Calculated properties

Task: estimate the a study of an altermagnet's splitting in HSE06 (with r2SCAN+U's k-mesh correction) result for Mg4Ni2SiO8 in I4/mmm (remark: from a coarse k-mesh).
Answer: mean altermagnetic spin-splitting energy calculated with the HSE06 hybrid functional 0.068 eV